Relaxed structures from a DFT study of interstitial H near the interface of Al2O3 on Al0.25Ga0.75N(0001)

They can include metastable forms and reference structures, such as a clean host or a free molecule. Learned potentials proposed many of the starting structures, and made any amorphous part.

A periodic cell (Al71Ga56H5N75O79, charge +1), relaxed in HSE06:
286
Lattice="11.4785 0 0 -0.4415 11.47 0 -0.3357 -0.4538 23.5157" pbc="T T T"
N 5.594 3.183 0.027
N 2.555 3.985 0.084
N 10.978 4.789 0.131
N 7.878 5.495 0.077
N 0.813 10.089 0.057
N 0.371 1.678 0.2
N 8.757 2.397 0.171
N 4.723 6.293 0.199
N 6.932 8.593 0.178
N 3.96 9.337 0.237
N 6.549 0.166 0.31
N 1.752 7.079 0.271
N 10.06 7.841 0.321
N 9.126 10.918 0.319
Al 5.189 1.454 0.72
Ga 2.188 2.178 0.724
Ga 7.385 3.721 0.7
Ga 10.502 3.002 0.774
Ga 4.331 4.472 0.763
Ga 1.252 5.252 0.802
Ga 9.598 6.003 0.823
Ga 6.557 6.764 0.777
Al 3.501 7.579 0.842
Ga 2.575 10.622 0.752
Ga 10.965 11.335 0.807
Al 8.299 0.714 0.884
Ga 0.372 8.35 0.853
Ga 8.68 9.089 0.894
Al 5.678 9.837 0.854
N 5.176 1.394 2.656
N 2.162 2.167 2.69
N 10.527 2.967 2.715
N 7.405 3.722 2.684
N 4.323 4.486 2.713
N 1.255 5.298 2.749
N 6.531 6.795 2.728
N 3.407 7.56 2.725
N 5.666 9.889 2.737
N 2.56 10.669 2.707
N 10.955 11.367 2.745
N 8.249 0.679 2.757
N 9.624 6.01 2.767
N 0.403 8.303 2.788
N 8.732 9.085 2.807
Al 6.508 0.179 3.331
Al 3.45 0.929 3.33
Ga 5.644 3.191 3.316
Ga 2.559 3.971 3.344
Ga 4.76 6.282 3.345
Ga 3.875 9.365 3.341
Ga 0.374 1.691 3.355
Ga 8.743 2.47 3.353
Ga 10.963 4.745 3.382
Ga 7.84 5.502 3.355
Al 1.693 7.042 3.37
Ga 10.077 7.805 3.381
Ga 6.959 8.576 3.399
Ga 0.817 10.113 3.391
Ga 9.17 10.884 3.389
N 6.522 0.174 5.23
N 3.408 0.892 5.244
N 0.318 1.716 5.307
N 8.785 2.472 5.307
N 5.646 3.209 5.269
N 2.549 3.97 5.291
N 10.934 4.702 5.336
N 7.814 5.539 5.305
N 4.797 6.308 5.3
N 1.671 7.029 5.267
N 10.04 7.834 5.327
N 6.99 8.556 5.347
N 3.843 9.381 5.289
N 0.831 10.121 5.333
N 9.176 10.833 5.338
Ga 8.287 0.674 5.913
Ga 5.179 1.425 5.891
Ga 2.101 2.186 5.938
Al 10.507 2.952 5.938
Ga 7.416 3.728 5.909
Ga 4.323 4.502 5.884
Ga 1.228 5.249 5.944
Ga 9.608 6.021 5.912
Al 6.531 6.8 5.902
Ga 3.434 7.576 5.909
Ga 0.353 8.322 5.928
Al 8.737 9.079 5.921
Ga 5.634 9.863 5.904
Al 2.556 10.626 5.914
Ga -0.085 -0.088 5.952
N 5.16 1.441 7.842
N 10.496 2.897 7.848
N 4.268 4.489 7.824
N 6.529 6.798 7.79
N 8.752 9.089 7.815
N 2.57 10.601 7.813
N -0.055 -0.059 7.907
N 8.283 0.698 7.87
N 2.059 2.221 7.915
N 7.432 3.695 7.86
N 1.251 5.22 7.918
N 9.617 6.006 7.852
N 3.434 7.615 7.864
N 0.35 8.309 7.876
N 5.584 9.869 7.852
Al 8.743 2.442 8.443
Ga 5.622 3.23 8.432
Ga 4.756 6.288 8.411
Ga 6.96 8.61 8.422
Ga 6.499 0.186 8.486
Ga 3.397 0.913 8.495
Al 0.328 1.682 8.525
Al 2.571 3.964 8.468
Ga 10.905 4.712 8.487
Ga 7.84 5.516 8.453
Ga 1.678 7.047 8.497
Ga 10.059 7.786 8.49
Al 3.856 9.372 8.46
Ga 0.813 10.088 8.521
Ga 9.194 10.878 8.477
N 8.76 2.463 10.326
N 4.761 6.263 10.337
N 6.453 0.197 10.448
N 5.59 3.265 10.373
N 2.642 3.974 10.382
N 7.805 5.528 10.402
N 10.06 7.752 10.439
N 6.933 8.686 10.358
N 3.848 9.408 10.362
N 9.211 10.872 10.421
N 3.367 0.883 10.466
N 0.295 1.674 10.478
N 10.865 4.691 10.458
N 1.687 7.02 10.474
N 0.855 10.038 10.488
Ga 7.392 3.711 10.902
Ga 1.221 5.192 10.872
Ga 6.5 6.857 10.94
Ga 8.277 0.675 11.029
Ga 5.12 1.505 11.015
Ga 2.081 2.217 11.033
Al 10.441 2.924 11.009
Al 4.366 4.549 10.991
Ga 3.488 7.589 10.957
Ga 8.743 9.099 10.972
Al 5.593 9.898 10.966
Ga 0.336 8.252 11.131
Al 2.55 10.602 11.105
Ga -0.066 -0.197 11.151
Ga 9.531 6.003 11.153
H 8.319 0.682 12.563
O 7.305 3.372 12.74
O 1.116 4.971 12.706
O 6.589 7.324 12.711
O 5.341 9.885 12.711
O 4.73 2 12.845
O 10.38 2.971 12.838
O 4.676 4.724 12.784
O 3.861 7.473 12.765
O 9.053 8.949 12.796
O -0.244 10.68 12.949
O 2.594 10.827 12.92
O 1.88 2.399 12.961
O 8.987 6.102 12.993
O 0.228 7.869 13.039
Al 8.147 7.642 13.533
Al 5.667 3.363 13.631
Al 0.511 3.505 13.588
Al 8.729 2.859 13.721
Al 5.321 8.267 13.674
Al 3.968 6.042 13.791
Al 0.817 6.358 13.766
Al 4.178 10.691 13.803
Al 10.555 9.182 13.908
Al 3.315 2.115 13.976
Al 1.095 11.162 14.168
O 8.609 1.266 14.548
O -0.393 5.426 14.622
O 2.389 6.138 14.645
O 6.946 8.546 14.739
O 5.475 0.391 14.818
Al 9.309 5.705 14.777
O 4.242 9.282 14.848
O 0.313 0.838 14.905
O 4.135 3.415 14.921
O 5.089 6.763 14.906
O 9.018 3.947 15.039
O 9.546 7.604 14.973
O 3.004 0.732 15.076
O 6.681 2.903 15.079
O 0.728 9.68 15.127
O 9.443 10.178 15.08
Al 10.067 0.43 15.168
O 0.793 3.37 15.326
Al 6.994 1.08 15.405
O 7.504 5.833 15.551
Al 7.979 9.534 15.819
Al 6.494 7.227 15.992
Al 7.493 4.121 16.176
Al -0.14 4.753 16.306
Al 4.476 0.728 16.369
Al 0.386 1.946 16.36
Al 2.347 6.313 16.415
O 7.249 11.019 16.377
Al 4.017 8.992 16.531
O 10.205 1.308 16.676
Al 4.316 3.778 16.65
O 2.499 8.07 16.7
O 9.736 5.699 16.817
Al 0.982 9.093 16.754
O 0.755 6.088 16.927
Al 9.618 7.479 16.879
O 6.11 1.327 17.024
O 7.965 8.183 16.975
O 5.913 4.355 17.245
O 5.297 7.923 17.214
O 3.259 5.078 17.308
O 10.802 8.757 17.281
O 3.931 10.623 17.284
H 2.3 1.425 17.429
O 3.751 2.199 17.352
O -0.18 3.372 17.507
O 1.406 1.071 17.642
O 8.493 3.702 17.666
Al 7.156 0.292 17.91
Al 9.604 2.372 17.934
O 1.576 9.753 18.355
Al 9.095 5.256 18.538
O 8.491 1.096 18.644
O 9.721 7.133 18.86
Al 5.073 7.57 18.94
Al 5.965 4.579 19.042
Al 10.264 9.167 18.962
Al 1.518 -0.16 19.078
O 5.885 10.709 19.067
O -0.632 10.901 19.133
Al 3.561 2.294 19.193
O 2.163 3.5 19.233
Al 2.925 5.215 19.223
O 8.684 10.018 19.219
Al 4.06 10.533 19.181
Al 0.282 3.382 19.312
O 4.673 5.894 19.292
O 3.737 8.701 19.26
O 3.313 0.5 19.393
O 10.622 2.018 19.418
O 10.666 4.845 19.429
O 1.69 6.537 19.374
Al 9.852 0.366 19.549
Al 1.943 8.336 19.531
O 5.012 3.188 19.635
O 7.572 5.143 19.582
Al -0.186 6.563 19.672
Al 7.098 9.616 19.718
O 6.492 8.022 19.802
O 0.12 8.411 19.948
O 1.566 -0.366 20.999
O 3.086 5.009 21.145
O 3.953 10.531 21.145
O 0.551 3.545 21.189
O 9.339 0.525 21.285
O 6.775 1.957 21.28
O 3.42 2.178 21.276
O 2.046 8.576 21.343
O 10.804 6.264 21.436
Al 5.357 2.885 21.531
O 8.967 3.763 21.474
O 5.844 4.709 21.475
Al 7.631 5.063 21.539
O 7.231 9.688 21.488
Al 3.153 0.339 21.562
O 8.025 6.856 21.606
O 4.825 7.558 21.586
O 10.027 9.188 21.614
Al 0.468 9.497 21.629
Al 2.245 3.552 21.721
Al 8.391 2.029 21.8
Al 10.61 4.461 21.752
Al 6.629 7.999 21.752
Al 4.486 5.813 21.852
Al 3.671 8.917 21.888
Al 9.638 7.453 22.013
Al 8.754 10.389 22.017
H 0.016 1.202 22.697
H 6.258 -0.302 22.803
H 1.385 6.654 22.769
N 3.165 0.442 23.506

A periodic cell (Al71Ga56H5N75O79, net moment 1 μB), relaxed in HSE06:
286
Lattice="11.4785 0 0 -0.4415 11.47 0 -0.3357 -0.4538 23.5157" pbc="T T T"
N 3.512 0.898 0.021
N 5.601 3.185 0.05
N 2.551 3.992 0.101
N 10.977 4.786 0.129
N 7.877 5.494 0.078
N 0.816 10.089 0.072
N 0.375 1.68 0.205
N 8.753 2.398 0.174
N 4.726 6.291 0.198
N 6.941 8.593 0.183
N 3.967 9.337 0.241
N 6.553 0.168 0.317
N 1.754 7.08 0.275
N 10.065 7.838 0.324
N 9.128 10.921 0.326
Al 5.195 1.459 0.735
Ga 2.196 2.181 0.728
Ga 7.381 3.722 0.701
Ga 10.501 3 0.768
Ga 4.334 4.472 0.766
Ga 1.249 5.254 0.802
Ga 9.598 6.001 0.816
Ga 6.558 6.764 0.772
Al 3.505 7.58 0.836
Ga 2.583 10.623 0.753
Ga 10.969 11.336 0.808
Al 8.3 0.716 0.886
Ga 0.374 8.351 0.854
Ga 8.686 9.089 0.892
Al 5.683 9.837 0.853
N 5.181 1.396 2.67
N 2.162 2.17 2.697
N 10.527 2.969 2.713
N 7.407 3.726 2.69
N 4.324 4.49 2.72
N 6.532 6.797 2.727
N 3.409 7.562 2.723
N 5.67 9.892 2.739
N 2.562 10.67 2.712
N 10.957 11.37 2.749
N 8.25 0.681 2.761
N 1.254 5.301 2.751
N 9.624 6.012 2.765
N 0.404 8.305 2.791
N 8.735 9.088 2.808
Al 6.51 0.181 3.334
Al 3.451 0.931 3.331
Ga 5.646 3.195 3.318
Ga 2.559 3.975 3.343
Ga 4.761 6.285 3.343
Ga 3.877 9.367 3.338
Ga 0.375 1.695 3.354
Ga 8.744 2.474 3.353
Ga 10.963 4.747 3.379
Ga 7.84 5.504 3.353
Al 1.694 7.044 3.368
Ga 10.078 7.806 3.378
Ga 6.96 8.578 3.395
Ga 0.819 10.115 3.389
Ga 9.171 10.886 3.387
N 6.522 0.178 5.232
N 3.408 0.896 5.245
N 0.317 1.721 5.307
N 8.785 2.476 5.308
N 5.646 3.213 5.272
N 2.548 3.974 5.29
N 10.932 4.705 5.333
N 7.813 5.543 5.304
N 4.798 6.313 5.299
N 1.671 7.033 5.264
N 10.038 7.836 5.324
N 6.989 8.56 5.344
N 3.843 9.386 5.286
N 0.83 10.126 5.332
N 9.175 10.837 5.336
Ga -0.086 -0.084 5.949
Ga 8.286 0.679 5.914
Ga 5.178 1.429 5.893
Ga 2.101 2.19 5.938
Al 10.506 2.957 5.938
Ga 7.416 3.734 5.91
Ga 4.323 4.506 5.883
Ga 1.227 5.252 5.94
Ga 9.607 6.024 5.91
Al 6.531 6.805 5.901
Ga 3.434 7.581 5.905
Ga 0.352 8.325 5.922
Al 8.735 9.083 5.917
Ga 5.634 9.867 5.904
Al 2.556 10.63 5.912
N 5.157 1.446 7.842
N 10.494 2.905 7.846
N 4.267 4.496 7.821
N 9.614 6.008 7.847
N 6.529 6.805 7.788
N 8.745 9.095 7.808
N 5.581 9.876 7.849
N 2.569 10.606 7.809
N -0.059 -0.053 7.902
N 8.279 0.706 7.869
N 2.058 2.226 7.912
N 7.431 3.701 7.86
N 1.249 5.223 7.911
N 3.434 7.622 7.855
N 0.347 8.312 7.866
Al 8.742 2.449 8.444
Ga 5.621 3.236 8.433
Ga 4.755 6.296 8.409
Ga 6.955 8.617 8.426
Ga 6.495 0.191 8.49
Ga 3.394 0.918 8.499
Al 0.326 1.688 8.524
Al 2.569 3.97 8.467
Ga 10.904 4.719 8.491
Ga 7.838 5.523 8.458
Ga 1.679 7.051 8.487
Ga 10.052 7.792 8.481
Al 3.854 9.377 8.46
Ga 0.81 10.092 8.514
Ga 9.19 10.883 8.474
N 8.759 2.472 10.325
N 4.759 6.274 10.33
N 6.448 0.204 10.45
N 5.589 3.272 10.369
N 2.641 3.981 10.375
N 7.803 5.538 10.404
N 10.046 7.758 10.42
N 6.923 8.697 10.359
N 3.844 9.412 10.357
N 9.201 10.878 10.411
N 3.361 0.888 10.468
N 0.291 1.683 10.469
N 10.867 4.701 10.46
N 1.69 7.025 10.452
N 0.848 10.041 10.469
Ga 7.391 3.719 10.905
Ga 1.225 5.204 10.873
Ga 6.494 6.866 10.946
Ga 8.275 0.682 11.03
Ga 5.115 1.513 11.02
Ga 2.074 2.227 11.038
Al 10.442 2.933 11.012
Al 4.366 4.56 10.986
Ga 3.484 7.595 10.961
Ga 8.736 9.104 10.974
Al 5.582 9.907 10.981
Ga -0.075 -0.19 11.142
Ga 0.327 8.251 11.104
Al 2.54 10.599 11.101
Ga 9.53 6.016 11.162
H 8.321 0.691 12.563
O 7.307 3.376 12.738
O 1.149 4.992 12.706
O 6.576 7.342 12.712
O 5.31 9.906 12.722
O 4.726 2.02 12.84
O 10.38 2.986 12.836
O 4.691 4.751 12.763
O 3.85 7.476 12.768
O 9.04 8.937 12.79
O -0.283 10.698 12.916
O 2.568 10.789 12.906
O 1.873 2.434 12.951
O 8.979 6.1 12.995
O 0.19 7.818 12.96
Al 8.135 7.637 13.542
Al 5.667 3.383 13.628
Al 0.503 3.545 13.597
Al 8.73 2.862 13.726
Al 5.304 8.286 13.686
Al 3.959 6.044 13.803
Al 0.824 6.379 13.763
Al 4.142 10.726 13.834
Al 10.552 9.151 13.908
Al 3.304 2.151 13.968
Al 1.074 11.085 14.153
O 8.619 1.271 14.551
O -0.372 5.4 14.607
O 2.38 6.181 14.666
O 6.945 8.552 14.745
O 5.503 0.399 14.828
Al 9.326 5.713 14.787
O 0.351 0.791 14.932
O 4.13 3.492 14.874
O 5.09 6.77 14.904
O 4.232 9.296 14.861
O 3.061 0.721 15.01
O 9.023 3.954 15.036
O 9.577 7.603 14.962
O 0.625 9.512 14.956
O 6.678 2.918 15.079
O 9.423 10.181 15.064
Al 10.086 0.427 15.165
O 0.797 3.346 15.325
Al 7.009 1.086 15.425
O 7.511 5.845 15.53
Al 7.98 9.541 15.828
Al 6.498 7.233 15.994
Al 7.504 4.134 16.171
Al -0.121 4.727 16.306
Al 4.473 0.76 16.373
Al 0.437 1.923 16.387
Al 2.322 6.379 16.444
O 7.255 11.018 16.399
Al 3.996 9.025 16.549
Al 4.334 3.845 16.608
O 10.216 1.323 16.66
O 2.469 8.133 16.741
Al 1.018 9.349 16.715
O 9.748 5.706 16.797
Al 9.681 7.505 16.876
H 1.703 0.175 17.014
O 6.137 1.342 17.037
O 0.755 6.043 16.966
O 7.999 8.176 16.966
O 5.933 4.399 17.234
O 5.298 7.941 17.212
O 3.808 2.267 17.257
O 3.278 5.132 17.303
O 10.856 8.803 17.304
O 3.965 10.653 17.314
O -0.149 3.35 17.518
O 1.397 0.943 17.629
O 8.514 3.704 17.658
Al 7.153 0.289 17.928
Al 9.618 2.365 17.931
Al 9.104 5.263 18.524
O 1.659 9.778 18.547
O 8.503 1.093 18.65
O 9.744 7.123 18.844
Al 5.095 7.566 18.935
Al 3.54 2.298 19.02
Al 5.961 4.57 19.039
Al 10.294 9.172 18.979
O 5.883 10.71 19.092
Al 1.529 -0.145 19.182
O 2.165 3.497 19.215
Al 2.939 5.213 19.217
O 8.692 10.013 19.221
Al 4.026 10.529 19.193
Al 0.292 3.382 19.317
O 4.688 5.895 19.308
O 3.776 8.677 19.314
O -0.619 10.884 19.258
O 3.329 0.557 19.446
O 10.637 2.01 19.422
O 10.665 4.835 19.434
O 1.701 6.527 19.395
Al 9.854 0.363 19.567
O 4.968 3.189 19.606
O 7.577 5.131 19.579
Al 1.959 8.322 19.565
Al -0.172 6.555 19.669
Al 7.103 9.614 19.718
O 6.516 8.011 19.804
O 0.116 8.385 19.988
O 1.582 -0.33 21.081
O 3.087 5.011 21.149
O 0.565 3.543 21.194
O 3.953 10.538 21.163
O 9.32 0.528 21.297
O 6.752 1.965 21.282
O 3.455 2.205 21.377
O 10.802 6.249 21.439
O 2.049 8.566 21.379
Al 5.31 2.871 21.511
O 8.964 3.752 21.478
O 5.841 4.692 21.47
Al 7.629 5.052 21.526
O 7.235 9.682 21.493
Al 3.184 0.375 21.58
O 8.033 6.845 21.611
O 4.843 7.554 21.606
O 10.027 9.188 21.639
Al 0.477 9.504 21.639
Al 2.262 3.55 21.733
Al 10.611 4.452 21.744
Al 6.64 7.993 21.75
Al 8.37 2.027 21.801
Al 4.493 5.81 21.843
Al 3.682 8.918 21.883
Al 9.648 7.448 22.011
Al 8.754 10.388 22.021
H 0.031 1.199 22.702
H 6.254 -0.297 22.809
H 1.387 6.658 22.772
